Computed values

According to r2SCAN, orthorhombic MoNiAg<sub>2</sub>Al<sub>6</sub> (space group Amm2) (-2% uniaxial strain along [100]) has a volume of 14.8 Å³/atom.

At the PBEsol level, rhombohedral KAg<sub>2</sub>AsCl<sub>6</sub> (space group R-3) (remark: doubtful) shows a hole mass (harmonic mean over directions) of 2.598 m_e.

At the PBEsol level, rhombohedral lead zirconate (space group R-3c) (+4.5% shear strain between [1-100] and [0001]) shows a computed band gap of 2.31 eV.

According to HSE06, Sb2InSn (space group P4/mmm) (-3% biaxial strain in the (001) plane) has a volume of 26.8 Å³/atom.

At the HSE06 level, trigonal CoTeBr (space group P3m1) shows a computed smallest direct gap of 2.305 eV and a hole mass (harmonic mean over directions) of 0.735 m_e.

According to LDA, monoclinic C<sub>38</sub>H<sub>22</sub> (space group P2<sub>1</sub>/c) (at 2 GPa) (remark: doubtful) has a mean electron mass of 2.63 m_e.

According to WC, TaRe2Ga (space group P4/mmm) has a density of states within about 0.2 eV of the Fermi level of 0.789 states/eV per atom and a mean Fermi velocity of 4.530 10⁵ m/s.

In experiments on P (black phosphorus, Cmce), the band gap is 0.3 eV (direct). At the PBE0 level, rhombohedral phosphorus (space group R-3m) shows a computed smallest direct gap of 4.700 eV.

According to r2SCAN0, hexagonal TlGaSeTe (space group P-6m2) (-1.5% biaxial strain in the (0001) plane) has a computed band gap of 1.00 eV.

At the MS0 level, triclinic ordered AgInS<sub>1.5</sub>Te<sub>0.25</sub>Se<sub>0.25</sub> (space group P1) shows a hole mass (harmonic mean over directions) of 0.310 m_e.

According to r2SCAN, tetragonal Sc<sub>5</sub>PdSn<sub>4</sub> (space group P4/mmm) has a density of 6.153 g/cm³, a mean distance to the nearest neighbour of 3.045 Å, a lattice constant a of 3.285 Å, a lattice constant c of 20.16 Å and a mean distance from the Sn site to its 12 nearest neighbours of 3.187 Å.

At the PBEsol+D3 level, monoclinic O<sub>2</sub>ClF (space group Cc) shows a volume of 14.3 Å³/atom.

According to HSE06, orthorhombic AuAg<sub>4</sub> (space group Immm) has a density of states within about 0.2 eV of the Fermi level of 0.212 states/eV per atom.

At the AM05 level, rhombohedral CoAgSn<sub>6</sub> (space group R-3) shows a density of states within about 0.2 eV of the Fermi level of 0.490 states/eV per atom.

According to rev-vdW-DF2, trigonal ordered SnS<sub>0.5</sub>Te<sub>1.5</sub> (space group P-3m1) (remark: doubtful) has a volume of 28.9 Å³/atom.

At the AM05 level, trigonal CsCdCoH<sub>6</sub> (space group P312) (at 9 GPa) shows a mean electron mass of 0.82 m_e.

According to HSEsol, tetragonal ordered Hf<sub>1.5</sub>Zr<sub>1.5</sub>Ru<sub>2</sub>Ir (space group P4/mmm) has a density of states within about 0.4 eV of the Fermi level of 0.380 states/eV per atom.

At the B3LYP level, CsPbI3 (space group Cmcm) (-0.8% biaxial strain in the (001) plane) shows a computed band gap of 3.52 eV.

At the PBEsol level, LaAu4Al3 (space group P4/mmm) shows an elastic constant C33 of 173.9 GPa, an elastic constant C44 of 25.37 GPa, a Poisson's ratio (Hill average) of 0.376, a longitudinal speed of sound in a polycrystal of 3.673 km/s, a transverse speed of sound in a polycrystal of 1.640 km/s and an elastic Debye temperature of 204.3 K.

At the PET-MAD-S 1.6 (machine-learned potential) level, monoclinic Nb<sub>2</sub>PdS<sub>4</sub> (space group C2/m) shows an energy of formation of -1.06 eV/atom.

At the B3LYP level, rhombohedral NiPtF<sub>6</sub> (space group R-3) shows a largest spin moment on one atom of 1.757 μB.

According to r2SCAN, Ge9Sn (space group I-4) (-1.6% biaxial strain in the (001) plane) has an energy relative to the unstrained cell of 5.410 meV/atom and a mean in-plane stress, positive in tension of -2.182 GPa.

At the HSE06 level, trigonal YLuIn<sub>2</sub>O<sub>6</sub> (space group P-3m1) shows an energy of formation of -2.69 eV/atom.

According to r2SCAN, rhombohedral SrNiCuZn (space group R3m) has an energy of formation of -0.17 eV/atom.

According to PBEsol, tetragonal MgB<sub>2</sub>Se<sub>4</sub> (space group I4/m) has a hole mass (harmonic mean over directions) of 0.493 m_e, a shear modulus (Hill average) of 22.20 GPa, a Young's modulus (Hill average) of 54.92 GPa, an elastic constant C11 of 54.64 GPa and an elastic constant C12 of 20.30 GPa.

At the PBEsol level, trigonal NaLiZnS<sub>2</sub> (space group P3m1) shows a volume of 17.9 Å³/atom.

At the PBEsol level, rhombohedral NiFe<sub>3</sub> (space group R-3m) shows an energy of formation of 0.03 eV/atom.

At the r2SCAN level, tetragonal NaLaHf<sub>2</sub>O<sub>6</sub> (space group P4/mmm) shows a volume of 13.5 Å³/atom.

At the PET-OMat-S (machine-learned potential) level, rhombohedral MnFeCoNi (space group R3m) (+1.5% biaxial strain in the (0001) plane) shows a volume of 11.1 Å³/atom.

In the lab, unstrained CuInS2 (chalcopyrite, I-42d) shows a refractive index of 2.6. At the r2SCAN level, CuAu-type copper indium sulfide (+1.6% biaxial strain in the (001) plane, other dimensions held) shows an onset of strong absorption (10 per μm) of 1.796 eV, a reflectance at 589 nm of 24.55 %, a refractive index at 589 nm of 2.745, an extinction coefficient at 589 nm of 0.727, a refractive index at 193 nm of 1.980 and an extinction coefficient at 193 nm of 1.775.

At the HSE06 level, rhombohedral SrAuO<sub>2</sub> (space group R-3m) shows an elastic constant C44 of 2.57 GPa.

At the r2SCAN+D3(BJ)-ATM level, tetragonal Sn<sub>2</sub>HfO<sub>4</sub> (space group P4<sub>2</sub>/mbc) (remark: without LO-TO splitting) shows a top optical phonon of 665 cm-1.